Computed values

We ran DFT-PBE on ScInCd2Al2O8 (Pm) (at 12 GPa) and found that its calculated E_gap is 1.47 eV.
Measurements on In2Au (CaF2 type, Fm-3m) find a Debye temperature of 187 K (calorimetric, extrapolated to 0 K). When In₂Au (P3̄m1) is calculated with DFT-r2SCAN, the Debye temperature from elastic wave velocities is 120.1 K.